- yttrium aluminum nitride YAl4N5 (R-3m): PET-OMat-S (machine-learned potential) shear modulus (Hill average) 140.1 GPa, Young's modulus (Hill average) 343.6 GPa, elastic constant C11 409.5 GPa, elastic constant C12 127.2 GPa, elastic constant C13 72.43 GPa, elastic constant C33 522.0 GPa
- S3 Te2 Zn5 (R3m): PET-OMat-S (machine-learned potential) shear modulus (Hill average) 25.55 GPa, Young's modulus (Hill average) 66.11 GPa, elastic constant C11 87.89 GPa, elastic constant C12 37.30 GPa, elastic constant C13 31.07 GPa, elastic constant C33 107.2 GPa
- barium titanium tin oxide Ba2TiSnO6 (Fm-3m): DFT (PBE) shear modulus (Hill average) 93.97 GPa, Young's modulus (Hill average) 232.8 GPa, elastic constant C11 262.2 GPa, elastic constant C12 91.49 GPa, elastic constant C44 100.2 GPa
- Ta-Nb-Mo-Co compound TaNb2MoCo8 (P-4m2): MACE-MPA-0 (machine-learned potential) shear modulus (Hill average) 77.61 GPa, Young's modulus (Hill average) 209.4 GPa, elastic constant C11 338.3 GPa, elastic constant C12 171.3 GPa, elastic constant C13 184.4 GPa, elastic constant C33 325.9 GPa